We ran r2SCAN+rVV10 on HgC3NH4Br2 (P-1) and found that its per-atom electron population of the occupied C(2p) states is 2.9, its band center ε_2p − E_VBM of occupied C states is -5.05 eV, its per-atom electron population of the occupied Br(4p) states is 5.5 and its band center ε_4p − E_VBM of occupied Br states is -1.54 eV.